1. Mn substituting for Al at the Σ5 (210)[001] symmetric tilt grain boundary in CsCl-type NiAl, 2.73 solute atoms per nm²: r2SCAN shortest Mn–Ni interatomic distance 2.49 Å, shortest Mn–Al interatomic distance 2.86 Å, net atomic charge of the Mn solute from Bader analysis 0.57 e, expansion normal to the boundary relative to the clean boundary 0.00 Å, m_Mn, magnetic moment of the Mn solute 3.74 μ_B